Calculated properties

With PET-MAD-S 1.6 (machine-learned potential), we obtain for Ag2CuIn (P3m1) a shear modulus (Hill average) of 26.93 GPa, a Young's modulus (Hill average) of 72.84 GPa, an elastic constant C11 of 105.7 GPa, an elastic constant C12 of 67.03 GPa, an elastic constant C13 of 62.57 GPa and an elastic constant C33 of 152.0 GPa.
With DFT-PBEsol, we obtain for Sr3SnS (Pm-3m) a shear modulus (Hill average) of 24.16 GPa, a Young's modulus (Hill average) of 58.92 GPa, an elastic constant C11 of 90.53 GPa, an elastic constant C12 of 7.21 GPa, an elastic constant C44 of 16.50 GPa and a Poisson's ratio (Hill average) of 0.219.
Calculations on RuPt3GeSi3 (R3) with MACE-MPA-0 (machine-learned potential) yield a shear modulus (Hill average) of 24.05 GPa, a Young's modulus (Hill average) of 68.90 GPa, an elastic constant C11 of 208.4 GPa, an elastic constant C12 of 138.7 GPa, an elastic constant C13 of 155.4 GPa and an elastic constant C33 of 219.7 GPa.
With PET-MAD-S 1.6 (machine-learned potential), we obtain for Cu2CdHfSe2Te2 (Fmm2) a shear modulus (Hill average) of 13.65 GPa, a Young's modulus (Hill average) of 37.85 GPa, a Poisson's ratio (Hill average) of 0.387, a longitudinal speed of sound in a polycrystal of 3.402 km/s, a transverse speed of sound in a polycrystal of 1.461 km/s and an elastic Debye temperature of 163.9 K.
Calculations on Ag8Ga (I4/mmm) with PET-OMat-S (machine-learned potential) yield a shear modulus (Hill average) of 19.73 GPa, a Young's modulus (Hill average) of 54.92 GPa, an elastic constant C11 of 123.8 GPa, an elastic constant C12 of 53.51 GPa, an elastic constant C13 of 76.21 GPa and an elastic constant C33 of 100.3 GPa.
Calculations on WSTe (F-43m) with SevenNet-0 (machine-learned potential) yield a shear modulus (Hill average) of 10.69 GPa, a Young's modulus (Hill average) of 29.07 GPa, an elastic constant C11 of 46.74 GPa, an elastic constant C12 of 28.40 GPa, an elastic constant C44 of 11.85 GPa and a Poisson's ratio (Hill average) of 0.360.
Calculations on wurtzite SiC with MACE-MPA-0 (machine-learned potential) yield a shear modulus (Hill average) of 161.7 GPa, a Young's modulus (Hill average) of 388.9 GPa, an elastic constant C11 of 456.1 GPa, an elastic constant C12 of 132.9 GPa, an elastic constant C13 of 52.50 GPa and an elastic constant C33 of 572.8 GPa. In the lab, SiC (6H, P63mc) shows a Young's modulus of 450 GPa (approximate value). In the lab, SiC (phase not stated) shows a shear modulus of 170 GPa (ceramic, sintered plate, average of nine points, ultrasonic pulse-echo).
With r2SCAN+rVV10, we obtain for PSiF7 (P-1) a shear modulus (Hill average) of 7.54 GPa, a Young's modulus (Hill average) of 18.50 GPa and a Poisson's ratio (Hill average) of 0.227.